Simulation summary

WMoF6 (space group P4/mmm) was studied in r2SCAN+U, where its calculated minimum vertical gap between the valence and conduction bands equals 3.45 eV.
Within HSE06 hybrid DFT, LiBeVO4 (space group I-4) is found to have a calculated minimum vertical gap between the valence and conduction bands of 5.36 eV.